DFT results

4H-SiC, (Ti_Si + C_i) complex, 4H polytype, charge +1, spin 1/2, on the quasi-cubic site of Si, about Cs symmetry, nucleus: Ti with 6 C at 1.98 to 2.59 Å, part of the defect, 2.31 Å from the atom with the most spin | HSE06 (remark: transition-metal guests' couplings missed their lab check; this charge is never the stable one; much of the isotropic part may be the PAW potential's error; the orbital term is left out, and may be large) | principal ⁴⁷Ti hyperfine value (smallest in size) 7.97 MHz | principal ⁴⁷Ti hyperfine value (middle in size) 16.1 MHz | principal ⁴⁷Ti hyperfine value (largest in size) 25.1 MHz | core-polarization part of the isotropic ⁴⁷Ti hyperfine coupling 15.6 MHz
rock-salt MgO, Ti_Mg defect, charge 0, spin 1, about C2h symmetry, nucleus: Ti with 6 O at 2.14 to 2.19 Å, part of the defect and with the most spin | HSE06 (remark: transition-metal guests' couplings missed their lab check; much of the isotropic part may be the PAW potential's error; the orbital term is left out, and may be large) | principal ⁴⁷Ti hyperfine value (smallest in size) 25.6 MHz | principal ⁴⁷Ti hyperfine value (middle in size) 44.9 MHz | principal ⁴⁷Ti hyperfine value (largest in size) 47.7 MHz | core-polarization part of the isotropic ⁴⁷Ti hyperfine coupling 50.8 MHz
baddeleyite-type HfO2, (N_O + Ti_Hf) complex, charge 0, spin 1/2, on the O site with 3 Hf at a mean 2.08 Å, about C1 symmetry, nucleus: Ti with 6 O at 1.87 to 2.29 Å and 1 N at 1.95 Å, part of the defect, 1.95 Å from the atom with the most spin | HSE06 (remark: transition-metal guests' couplings missed their lab check; this charge is never the stable one) | principal ⁴⁷Ti hyperfine value (smallest in size) 3.58 MHz | principal ⁴⁷Ti hyperfine value (middle in size) 4.43 MHz | principal ⁴⁷Ti hyperfine value (largest in size) 5.06 MHz | core-polarization part of the isotropic ⁴⁷Ti hyperfine coupling -2.04 MHz
anatase TiO2 in I41/amd, vanadium (V, which isn't a vacancy) on Ti's site, charge 0, spin 1/2, about Cs symmetry, nucleus: Ti with 6 O at 1.90 to 1.99 Å, 3.77 Å from the atom with the most spin, mean of 2 alike | HSE06 (remark: hardly checked against measurements for such a metal) | principal ⁴⁷Ti hyperfine value (smallest in size) -0.38 MHz | principal ⁴⁷Ti hyperfine value (middle in size) -0.46 MHz | principal ⁴⁷Ti hyperfine value (largest in size) -1.14 MHz | core-polarization part of the isotropic ⁴⁷Ti hyperfine coupling 0.30 MHz